{"formula": "polar Pca2₁ ZrO2 with cation-site fractions of 6.25% Al and 6.25% Ta", "case": "biaxially strained (-2%) (001) film, single Zr28Al2Ta2O64 SQS, coherent polarization reversal by exchange of the polar and nonpolar spacer layers", "xc": "LDA", "remark": "the same calculation in r2SCAN+rVV10 missed its lab check; real films switch at far lower fields", "theoretical intrinsic coercivity from the steepest slope of the polarization-reversal path, forward [MV/cm]": 9.2, "intrinsic coercive field from the maximum slope of the switching path, backward [MV/cm]": 8.7}
{"formula": "polar orthorhombic (Pca21) HfO2 with Gd on 6.25% of the cation sites and compensating vacancies on 1.56% of the O sites", "case": "(001) film at 0% biaxial strain, one quasi-random Hf30Gd2O63 cell, uniform polarization reversal with oxygen crossing the cation planes, through Pbcm", "xc": "LDA", "remark": "the same calculation in r2SCAN+rVV10 missed its lab check; real films switch at far lower fields", "theoretical intrinsic coercivity from the steepest slope of the polarization-reversal path, forward [MV/cm]": 18.9, "intrinsic coercive field from the maximum slope of the switching path, backward [MV/cm]": 18.8}
{"formula": "polar orthorhombic (Pca21) HfO2 with Sc on 6.25% of the cation sites and Mo on 3.12% of the cation sites", "case": "stress-free, one quasi-random Hf29Sc2MoO64 cell, uniform polarization reversal with the polar and spacer layers swapping roles", "xc": "LDA", "remark": "the same calculation in r2SCAN+rVV10 missed its lab check; another path to the same state is lower; real films switch at far lower fields", "theoretical intrinsic coercivity from the steepest slope of the polarization-reversal path, forward [MV/cm]": 19.0, "intrinsic coercive field from the maximum slope of the switching path, backward [MV/cm]": 19.7}
{"formula": "Hf0.5Zr0.5O2 in the polar orthorhombic Pca2_1 phase", "case": "(011)-oriented film at 0% epitaxial strain, biaxial, one Hf16Zr16O64 special quasirandom structure, uniform switching through the Pbcm phase, oxygen ions passing through the cation planes", "xc": "r2SCAN+rVV10", "remark": "this method missed its lab check; real films switch at far lower fields", "theoretical intrinsic coercivity from the steepest slope of the polarization-reversal path, forward [MV/cm]": 15.8, "intrinsic coercive field from the maximum slope of the switching path, backward [MV/cm]": 15.9}
{"formula": "Ce-doped polar orthorhombic ZrO2 (Pca2₁) with Ce on 12.5% of cation sites", "case": "(111)-oriented film at +2% epitaxial strain, biaxial, one Zr28Ce4O64 special quasirandom structure, uniform switching through the Pbcm phase, oxygen ions passing through the cation planes", "xc": "r²SCAN", "remark": "the same calculation in r2SCAN+rVV10 missed its lab check; real films switch at far lower fields", "theoretical intrinsic coercivity from the steepest slope of the polarization-reversal path, forward [MV/cm]": 14.0, "intrinsic coercive field from the maximum slope of the switching path, backward [MV/cm]": 14.1}
{"formula": "Hf0.5Zr0.5O2 in the polar orthorhombic (Pca2₁) phase with anion-site N (3.12%) and compensating vacancies on 1.56% of the O sites", "case": "biaxially strained (-2%) (001) film, single Hf16Zr16O61N2 SQS, coherent polarization reversal through the tetragonal structure", "xc": "PBEsol", "remark": "the same calculation in r2SCAN+rVV10 missed its lab check; real films switch at far lower fields", "theoretical intrinsic coercivity from the steepest slope of the polarization-reversal path, forward [MV/cm]": 12.2, "intrinsic coercive field from the maximum slope of the switching path, backward [MV/cm]": 9.1}
{"formula": "Sn-doped polar orthorhombic HfO2 (Pca2₁) with Sn on 6.25% of cation sites", "case": "biaxially strained (0%) (111) film, single Hf30Sn2O64 SQS, coherent polarization reversal by exchange of the polar and nonpolar spacer layers", "xc": "r²SCAN", "remark": "the same calculation in r2SCAN+rVV10 missed its lab check; real films switch at far lower fields", "theoretical intrinsic coercivity from the steepest slope of the polarization-reversal path, forward [MV/cm]": 10.8, "intrinsic coercive field from the maximum slope of the switching path, backward [MV/cm]": 10.8}
{"formula": "polar orthorhombic (Pca21) Hf0.25Zr0.75O2 with Ca on 6.25% of the cation sites and compensating vacancies on 3.12% of the O sites", "case": "stress-free, one quasi-random Zr23Hf7Ca2O62 cell, uniform polarization reversal with oxygen crossing the cation planes, through Pbcm", "xc": "r2SCAN+rVV10", "remark": "this method missed its lab check; real films switch at far lower fields", "theoretical intrinsic coercivity from the steepest slope of the polarization-reversal path, forward [MV/cm]": 16.8, "intrinsic coercive field from the maximum slope of the switching path, backward [MV/cm]": 16.8}